First-principles data

At the HSE06 on r²SCAN geometries level, an O atom (of a hydroxyl; neighbours Ga at 1.94 Å (which has 4 O), Zn at 1.98 Å (4 O); H at 1.000 Å; 1.0 Å from the defect) at interstitial H (charge -1; as a hydroxyl; nearest metals Ga at 2.3 Å, Zn at 2.4 Å, Zn at 2.7 Å, Ga at 2.8 Å and In at 2.9 Å) in low-density non-crystalline InGaZnO4 (mass density 5.53 g/cm³) (remark: such values missed their lab check; a learned potential made the glass; metals trap two of the electrons, and in HSE06 such forms are almost never as stable as charge +1) shows a ¹⁷O quadrupole coupling constant (C_Q) of 6.60 MHz and an EFG asymmetry parameter η of 0.19.